Calculated properties

DFT-r2SCAN predicts that AuCu3-type LaPd3 has a density of 10.26 g/cm³, a cohesive energy of 4.88 eV/atom and a states at Fermi level of 0.23 per eV per atom. DFT-r2SCAN predicts that Rb3In2Sb3 (Cmcm) has a density of 4.65 g/cm³, an energy above competing phases of 27 meV/atom and a cohesive energy of 2.34 eV/atom. r2SCAN+rVV10 gives jagüéite (Cu2Pd3Se4) a density of 8.11 g/cm³, an energy above competing phases of 13 meV/atom, a cohesive energy of 3.89 eV/atom and a states at Fermi level of 0.16 per eV per atom. When it is measured, the density is 8.02 g/cm³ (jagueite, natural, slightly Ag-bearing, X-ray density). DFT-r2SCAN predicts that Ca3Y4S8 (C2/m) has a density of 3.49 g/cm³, an energy above competing phases of 21 meV/atom, a cohesive energy of 5.48 eV/atom and a states at Fermi level of 0.23 per eV per atom. DFT-r2SCAN predicts that Cs7MgPd4I24 (Cm) has a density of 4.86 g/cm³, an energy above competing phases of 45 meV/atom, a cohesive energy of 2.37 eV/atom and a states at Fermi level of 0.08 per eV per atom. DFT-r2SCAN gives fcc Nd (Fm-3m) (no spin) a density of 6.74 g/cm³ and a states at Fermi level of 1.299 per eV per atom. In the lab, Nd (dhcp, P63/mmc) shows a density of 7.004 g/cm³ (298 K). DFT-r2SCAN predicts that CuCd2InS4 (Pmn21) has a density of 4.75 g/cm³, an energy above competing phases of 9 meV/atom and a cohesive energy of 3.25 eV/atom. rev-vdW-DF2 predicts that Sn15GeH64 (P1) has a density of 2.52 g/cm³ and an energy above competing phases of 267 meV/atom. DFT-r2SCAN gives Zr2Fe3Ir (R-3m) a density of 9.67 g/cm³, an energy above competing phases of -3 meV/atom, a cohesive energy of 5.85 eV/atom and a states at Fermi level of 0.68 per eV per atom. DFT-PBEsol gives Ti4AgC3 (P63/mmc) a density of 5.86 g/cm³, an energy above competing phases of 40 meV/atom and a states at Fermi level of 0.56 per eV per atom. r2SCAN+rVV10 gives Bi7MnSb24Se48 (Cm) a density of 6.04 g/cm³, an energy above competing phases of 33 meV/atom, a cohesive energy of 3.03 eV/atom and a states at Fermi level of 0.15 per eV per atom. DFT-r2SCAN gives Ca3Ir4Si4 (I-43m) a density of 8.14 g/cm³, an energy above competing phases of -11 meV/atom, a cohesive energy of 5.82 eV/atom and a states at Fermi level of 0.46 per eV per atom. DFT-r2SCAN predicts that ZrMoAl (Cmcm) has a density of 6.60 g/cm³, an energy above competing phases of 24 meV/atom, a cohesive energy of 5.34 eV/atom and a states at Fermi level of 0.62 per eV per atom. DFT-r2SCAN predicts that Y6CoTe2 (Amm2) has a density of 5.81 g/cm³, an energy above competing phases of 33 meV/atom, a cohesive energy of 4.49 eV/atom and a states at Fermi level of 0.79 per eV per atom. DFT-r2SCAN gives dithallium triselenide (C2/c) a density of 7.44 g/cm³, an energy above competing phases of 37 meV/atom and a cohesive energy of 2.61 eV/atom. DFT-r2SCAN gives PmNiGa3 (I4mm) a density of 7.66 g/cm³, an energy above competing phases of -7 meV/atom and a states at Fermi level of 0.41 per eV per atom. r2SCAN+rVV10 predicts that CdIn4P4Se (R3m) has a density of 4.94 g/cm³, an energy above competing phases of 11 meV/atom and a cohesive energy of 3.29 eV/atom. DFT-r2SCAN predicts that TbNiGe (Pnma) has a density of 9.08 g/cm³, an energy above competing phases of -34 meV/atom and a states at Fermi level of 0.59 per eV per atom. DFT-r2SCAN gives TiMo3B4 (Amm2) a density of 7.67 g/cm³, an energy above competing phases of 5 meV/atom, a cohesive energy of 6.48 eV/atom and a states at Fermi level of 0.45 per eV per atom. r2SCAN+U+rVV10 predicts that Ti3VO8 (C222) has a density of 3.93 g/cm³ and an energy above competing phases of 120 meV/atom. r2SCAN+rVV10 gives NZP-type KZr2(AsO4)3 a density of 3.62 g/cm³, an energy above competing phases of -32 meV/atom and a cohesive energy of 5.44 eV/atom. r2SCAN+rVV10 gives KAg2Te2 (P21/m) a density of 6.09 g/cm³, an energy above competing phases of 33 meV/atom, a cohesive energy of 2.91 eV/atom and a states at Fermi level of 0.13 per eV per atom. DFT-r2SCAN predicts that zinc tantalate (P42/mnm) has a density of 8.41 g/cm³, an energy above competing phases of 6 meV/atom and a cohesive energy of 6.58 eV/atom. vdW-DF-cx predicts that ScSe3 (Cmcm) has a density of 5.64 g/cm³, an energy above competing phases of 11 meV/atom and a states at Fermi level of 0.18 per eV per atom.